Computed values

Q: What does transition-state theory on r2SCAN+rVV10 (no better than guessing on published processes) give for the initial uptake of tetrakis(tert-butoxo)hafnium after the inhibitor acetylacetone (enol) (100 Pa; a full layer wherever it stays) on bare W(110) versus amorphous Si₃N₄ with surface densities of 4.3 nm⁻² NH₂ and 4.3 nm⁻² NH (precursor at 10 Pa) (remark: this method missed its lab check on sticking probabilities; first steps on ideal surfaces, not a film's selectivity; one patch of a glass that a learned potential made; the slab has a lower form; this approach missed its lab check on selectivity; uptake on W(110) may be too high)?
A: The base-10 logarithm of the uptake rate on W(110) relative to Si₃N₄ at 150 °C is -31.4, the base-10 logarithm of the uptake rate on W(110) relative to Si₃N₄ at 250 °C is -26.3 and the base-10 logarithm of the uptake rate on W(110) relative to Si₃N₄ at 350 °C is -22.1.